DFT results

Formula & System & Method & Remark & Result \\
\hline
amorphous form of InGaZnO$_4$ & In atom (bonded to 6 O; 2.85 Å from the defect) at interstitial H (charge +1; as a hydroxyl; nearest metals In at 2.6 Å, In at 2.6 Å, In at 2.8 Å, Ga at 3.3 Å and In at 3.3 Å) & r²SCAN & not checked against measurements; a learned potential made the glass; without the cell's charged background, about 0.2 eV higher per unit of positive charge; with the core hole its sign may differ & In 1s binding energy shift in the initial-state approximation, relative to the In mean in the pristine film -0.01 eV; defect-induced initial-state shift in the In 1s binding energy of the same atom 0.35 eV \\
amorphous SiO$_2$ surface with an OH density of 4.1 nm⁻² & reaction O-H* + HfCl4 → O-HfCl3* + HCl, 1.45 nm² supercell & rev-vdW-DF2//r2SCAN+rVV10 & not checked against measurements; one patch of a glass that a learned potential made; the slab has a lower form & E(adsorbed products) − E(separated reactants) -0.82 eV; reaction energy from the separated reactants to the separated products -0.43 eV; ΔE$_{des}$ (gaseous product) 0.40 eV \\